{"compound": "electron-impact fragmentation of FeH(CO) gas into the anion FeH⁻ and the cation CO⁺", "method": "CCSD(T)//ωB97X-D3(BJ)", "remark": "not checked against measurements", "0 K thermochemical limit for the reaction [eV]": 14.60}
{"compound": "reaction ZrH2Cl(g) + e⁻ → ZrH2⁺(g) + Cl(g) + 2e⁻", "method": "PBE0-D3(BJ)//ωB97X-D3(BJ)", "remark": "not checked against measurements; a structure keeps a stray imaginary mode", "0 K thermochemical limit for the reaction [eV]": 12.28}
{"compound": "one Li atom on free-standing graphene with a four-atom hole (one C and its three neighbours) whose 6 rim atoms each carry one H", "system": "where it lands", "method": "r2SCAN+rVV10", "electrons lost by Li according to Bader charge analysis [e]": 0.90, "Hirshfeld spin moment of Li [Bohr magnetons]": 0.00, "total magnetization [Bohr magnetons]": 1, "minimum Li–C separation [Å]": 2.17}
{"compound": "diamond cubic elemental silicon", "space_group": "Fd-3m", "system": "Mn interstitial, charge +1, spin 2, about C3v symmetry, nucleus: Si with 4 Si at 2.34 to 2.35 Å, 4.81 Å from the atom with the most spin, mean of 3 alike", "method": "PBEsol on HSE06 geometries", "remark": "the isotropic part lacks core polarization", "²⁹Si Fermi contact term [MHz]": -2.57, "axial spin-dipolar term b of the ²⁹Si A-tensor (A∥ = a_iso + 2b) [MHz]": -0.97}
{"compound": "amorphous SiO2 after drying, with 1.4 free OH/nm² and exposed, strained Si centers", "system": "O atom (in C2H3O2; bonded to C, and to Si of the surface) of reacted acetic acid (split into C2H3O2 (on Si) and H (on O)), coverage = 0.69/nm2", "method": "PBEsol ΔSCF on r2SCAN+rVV10 geometries", "remark": "not checked against measurements; one small patch, and a learned potential made the glass; the surface is metastable, as it has a lower form; other products may be lower", "O 1s core-level shift (CLS) from the line of O bound to C in gas-phase AcOH [eV]": 0.91}
{"compound": "interstitial Cl in a non-crystalline In-Ga-Zn mixed oxide (In:Ga:Zn = 3:1:1 by moles of metal)", "system": "charge -1, as a chloride ion, with Cl bonded to In at 2.60 Å, In at 2.65 Å, In at 2.85 Å", "method": "DFT (r2SCAN)", "remark": "a learned potential made the glass", "highest harmonic LVM wavenumber of the defect in a rigid host [cm^-1]": 238, "Bader charge on that Cl atom [e]": -0.69}
{"compound": "isolated neutral Au–Pb atom pair", "system": "lowest-lying state found, taken as positive with the positive pole at Pb", "method": "scalar-relativistic r2SCAN", "dipole at 1.6 Å internuclear separation [D]": 0.43, "dipole at 1.8 Å internuclear separation [D]": 0.35, "dipole at 2 Å internuclear separation [D]": 0.45, "dipole at 2.2 Å internuclear separation [D]": 0.72, "dipole at 2.4 Å internuclear separation [D]": 1.17}
{"compound": "Pt4 cluster on Ag(111)", "method": "r2SCAN+rVV10", "remark": "this method missed its lab check; reactions weren't searched for, so a lower one may exist", "energy of a surface-bond-breaking form relative to the ground-state intact form [eV]": -0.10}
{"compound": "rutile SnO2", "space_group": "P42/mnm", "system": "Y on Sn's site", "method": "DD-RSH-CAM", "remark": "a lower state may be missing; a further charge may be stable; this method missed its lab check", "lowest stable net charge [e]": -1}
{"compound": "(10-10)-plane 180° domain wall of wz-ZnO", "system": "zigzag IDB*", "method": "r2SCAN+rVV10", "remark": "not checked against measurements", "domain wall energy density [mJ/m²]": 184.8, "energy barrier for domain-wall motion by one step, per unit area [mJ/m²]": 237.4, "Ec for barrierless motion of the whole domain wall (0 K) [MV/cm]": 18, "ΔP (across the wall) [μC/cm2]": 170.3}
{"compound": "β-Si3N4(0001) with 6.0 NH2 and 6.0 NH per nm²", "system": "etch step (*N)2(*NH)SiF + PF5(g) → (*N)2SiF2···*NH(PF4) (PF5 adding across the Si-N back bond (to *NH)), 1.50 nm² cell", "method": "r2SCAN+rVV10", "remark": "this method missed its lab check on barriers; a higher saddle may lie on the way; other bonds change too; the saddle covers only a later part of the step; the saddle covers only part of the step", "Ea (reverse) [eV]": 0.12}
{"compound": "gas-phase DEA reaction SbHCl + e⁻ → SbCl + H⁻", "method": "r2SCAN-D4//ωB97X-D3(BJ)", "remark": "not checked against measurements", "0 K thermochemical limit for the reaction [eV]": 1.81}
{"compound": "amorphous InGaO_x (In/Ga = 1/5)", "system": "O atom (bonded to 3 Ga at 1.85 to 2.06 Å), quenched structure 2, no defects", "method": "DFT (r2SCAN)", "remark": "such values missed their lab check; a learned potential made the glass", "¹⁷O quadrupolar coupling constant C_Q [MHz]": 3.24, "quadrupolar asymmetry parameter ηQ": 0.77}
{"compound": "titanium disilicide", "space_group": "Fddd", "system": "freestanding (010) thin film (t = 1.24 nm), slab of 18 atomic planes with two silicon-terminated surfaces, each cut 0.72 Å above the next titanium plane, indexed with a shortest and c longest", "method": "DFT (r2SCAN)", "g(EF), electronic density of states per atom at the Fermi level [states/(eV atom)]": 0.427}
{"compound": "amorphous In-Ga-Zn oxide (In:Ga:Zn = 10:1:1)", "system": "O atom (bonded to 3 In and 1 Zn; 2.77 Å from the defect) at an O vacancy holding one H (charge -1; as H on metal; the missing O was bonded to 4 In; nearest metals In at 1.7 Å, In at 1.9 Å, In at 2.2 Å, In at 3.1 Å and In at 3.7 Å)", "method": "LAK on r2SCAN geometries", "remark": "such values missed their lab check; a learned potential made the glass; it may ionize in a larger cell; metals trap two of the electrons, and in HSE06 such forms are almost never as stable as charge +1", "¹⁷O quadrupolar coupling constant C_Q [MHz]": -2.35}
{"compound": "wurtzite AlN with Zn on 25% of the cation sites and Si on 25% of the cation sites", "system": "stress-free, one quasi-random Al24Zn12Si12N48 cell, uniform polarization reversal through the layered hexagonal structure", "method": "DFT (LDA)", "remark": "not checked against measurements", "barrier height for polarization switching [meV per formula unit]": 354.7, "total energy change on polarization reversal with the dopant configuration frozen [meV per formula unit]": 9.7, "ferroelectric polarization Ps along c, half of the total reversal 2P_s [μC/cm2]": 141.6}
{"compound": "rock-salt GaN co-doped with 12.5 at.% Zn and 12.5 at.% Zr (cation basis)", "system": "zero stress, one Ga36Zn6Zr6N48 special quasirandom structure (SQS)", "method": "r2SCAN+rVV10", "volume per cation [Å³]": 19.73}
{"compound": "Si-site-doped SiGe (F-43m) with 7.3×10²⁰ Tl atoms per cm³ (3.12% of that sublattice)", "system": "ordered-alloy model, periodic arrangement of neutral dopant atoms, cell size and shape as in the undoped r2SCAN bulk", "method": "DFT (r2SCAN)", "remark": "not checked against measurements", "SOC-induced change in E_VBM − EF (undoped host, rigid-band approximation, same hole concentration) [eV]": 0.055}
{"compound": "SiH3 on p(2×2)-O/Ir(111), 0.25 ML O in fcc hollows", "system": "molecular adsorption, coverage 0.98 nm⁻²", "method": "rev-vdW-DF2", "remark": "at best metastable, as a reacted form is lower in r2SCAN+rVV10", "closest bonding distance of adsorbate Si to surface Ir [Å]": 2.41}
{"compound": "bare W(110)", "system": "reaction Ta(NMe2)5 → Ta(NMe2)4* + NMe2* (Ta(NMe2)5 = pentakis(dimethylamido)tantalum) at a full inhibitor layer of butanethiol (bound by BuSH → C4H9* + S* + ½ H2; 2.7 per nm²), 1.48 nm² cell, gas at 10 Pa", "method": "transition-state theory on rev-vdW-DF2//r2SCAN+rVV10", "remark": "not checked against measurements; a product has no bond to the surface, and might desorb; an unconfirmed saddle; the inhibitors move aside, over an unknown barrier; with estimated vibrations", "log10 kr (reverse reaction, kr in s⁻¹) at 250 °C": 2.3}
{"compound": "rock-salt magnesium monoxide", "system": "interstitial H diffusion, path: the lowest for long-range travel, charge -1", "method": "hybrid DFT (HSE06)", "remark": "not checked against measurements", "lowest principal value of the migration dipole tensor, P_saddle − ⟨P_ground⟩ with the ground state averaged over its orientations (positive when it dilates the lattice) [eV]": -7.0, "intermediate principal component of the activation elastic dipole, saddle point minus orientation-averaged ground state (positive if it expands the crystal) [eV]": 3.7, "maximum eigenvalue of the elastic dipole difference P_saddle − ⟨Pgs⟩, with ⟨ ⟩ the average over orientations (positive = expansive) [eV]": 13.7}
{"compound": "amorphous Si44O66 cell representing SiOₓ at x = 1.5", "system": "one H2 molecule, at the migration bottleneck of one glass model, inside a ring with 6 Si and 6 O members, centred 2.23 Å from the nearest atom before gas insertion, tightest contact 2.46 Å from guest H to host O", "method": "r2SCAN+rVV10", "remark": "not checked against measurements; the glass is a bond-switching model", "permeation activation energy EP (maximum along the most favorable pathway through the glass, measured from the free gas) [eV]": 0.29, "migration barrier from the lowest-energy site to the highest saddle point on the most favorable path through the glass [eV]": 0.44, "ZPE correction to the activation energy of permeation [eV]": 0.11}
{"compound": "wurtzite ZnO with Cd on 50% of the cation sites", "system": "stress-free, one quasi-random Zn24Cd24O48 cell", "method": "hybrid DFT (HSE06)", "remark": "not checked against measurements", "kt² [%]": 11.3}
{"compound": "AlN(10-10), with one NH2 on each top Al and one H on each top N", "system": "Al atom (in CH3AlCl; bonded to C and Cl, and to 2 N of the surface) of the adsorbed product of the step N-H* + AlMe2Cl → N-AlMeCl* + CH4, coverage 1.08 per nm²", "method": "HSE06 ΔSCF on r2SCAN+rVV10 geometries", "remark": "its lab check passed, but had no case like this; the product may have lower forms", "XPS chemical shift of Al 2p3/2 from the substrate component [eV]": 0.61}
{"compound": "amorphous SiOCN with 11 at.% H (Si40O40N18C10H14 model)", "system": "reaction Si-N + H2O → Si-OH + H-N of one molecule with one Si-N bond, attack on Si with 2 O, 1 N and 1 C ligands, at one bond of length 1.73 Å selected for a low TS, leaving N bridging 3 Si at 107° and 135° relative to the bond", "method": "r2SCAN+rVV10", "remark": "this method missed its lab check on reaction energies; the glass is a bond-switching model; the attacked bond doesn't fully break", "reaction free energy (25 °C, 1 bar of each gas) [eV]": 0.81, "reaction free energy (400 °C, 1 bar of each gas) [eV]": 1.44, "reaction free energy (900 °C, 1 bar of each gas) [eV]": 2.25}
{"compound": "HfV2H4", "space_group": "I41/a", "system": "r2SCAN structure", "method": "LAK", "a-axis ρ₀λ figure of merit in the constant-mean-free-path approximation [×10⁻¹⁶ Ω m²]": 12.9, "ρλ along the c axis at constant λ [×10⁻¹⁶ Ω m²]": 17.7, "ρ·λ (constant-MFP model, with ρ taken as 3/Tr σ) [×10⁻¹⁶ Ω m²]": 14.2}
{"compound": "gas-phase reaction MnCp(CO)2(NH3) → MnCp(CO)(NH3) + CO", "method": "a collision-limit estimate on PBE0-D3(BJ)", "remark": "not checked against measurements; a ground state's spin is unsure", "upper bound on log10(k∞/s⁻¹) at 200 °C": 2.3, "upper bound on log10(k∞/s⁻¹) at 300 °C": 5.2, "upper bound on log10(k∞/s⁻¹) at 400 °C": 7.3}
{"compound": "vacant O site with 2 hydrogen atoms introduced, located close to where amorphous Al2O3 meets the (001) face of bixbyite In2O3", "system": "at a depth of 7.3 Å from interface 1 in bixbyite In2O3", "method": "HISS", "remark": "one site in one model; the passivant doesn't stay bonded at the defect; an unsure charge correction; not checked against measurements", "binding energy (positive if bound) relative to 2 free H atoms (Fermi level at the VBM of bixbyite In2O3) [eV]": 10.74, "binding energy (positive if bound) relative to 2 free H atoms (Fermi level at mid-gap of bixbyite In2O3) [eV]": 7.19}
{"compound": "Pt3Ta", "space_group": "Pmmn", "system": "structure optimized with r2SCAN, axes chosen so that b > c > a", "method": "LAK", "ballistic conductance per unit area across the (111) plane [×10¹⁵ S/m²]": 0.464}
{"compound": "wurtzite gallium mononitride", "system": "substitutional Pt on the Ga site, N↑ − N↓ equivalent to 1 μB at q = +2 and 2 μB at q = +1", "method": "hybrid DFT (HSE06)", "remark": "such barriers missed their lab check, and real ones can be far lower", "Marcus electron-capture barrier, q = +2 [eV]": 2.46, "classical hole-capture energy barrier from the crossing of the configuration-coordinate curves, initial charge +1 [eV]": 0.00, "Marcus barrier height for hole trapping at the defect with charge +1 [eV]": 0.01}
{"compound": "clean (111) surface of copper", "system": "C atom (in C3H11AlN; bonded to 3 H and N; one of 3 alike) of reacted AlH3(NMe3) (split into C3H11AlN (on Cu) and H (on Cu)), coverage = 1.14/nm2", "method": "r2SCAN ΔSCF on r2SCAN+rVV10 geometries", "remark": "not checked against measurements; other products may be lower; the hole is probably overscreened in this small cell", "core-level C 1s binding-energy shift (relative to C bonded to 3 H and N in gaseous AlH3(NMe3), after adding the adsorbate-free surface's work function) [eV]": -0.29, "final-state (screening) part of the C 1s shift (relative to C bonded to 3 H and N in gaseous AlH3(NMe3), after adding the adsorbate-free surface's work function) [eV]": -1.57}
{"compound": "T-phase (P42/nmc) HfO2 (101) film with 5 layers of metal ions and vacuum on both sides", "system": "orientation given for a 3.6 × 3.6 × 5.2 Å bulk cell, each surface carrying 4 adsorbed HF per 45 Å²", "method": "LDA on r2SCAN+rVV10 geometries", "remark": "not checked against measurements; it may have no barrier to the lower form; only metastable", "γ_surf (mean of both faces, relative to the crystal and free HF at 0 K) [J m-2]": -1.15, "total energy referenced to the bulk monoclinic (P21/c) crystal and isolated HF molecules at T = 0 K [meV per cation]": -206.3, "ΔE per adsorbed HF with respect to the clean film (negative when adsorption is favored) [eV]": -1.833}